When a surface Co atom (bonded to 9 Co, and to Cl and Ge of the adsorbate; 0.1 Å above the adsorbate-free surface's top heavy atom; one of 2 alike) beside reacted GeCl4 (split into Ge (on Co) and 4 × Cl (on Co)) on bare Co(0001) (coverage 1.19 per nm²) is calculated with PBEsol ΔSCF on r2SCAN+rVV10 geometries (remark: its lab check passed, but had no case like this; other products may be lower; about the mean of a spin-split line), the Co 2p3/2 binding energy shift relative to the substrate peak is -0.20 eV.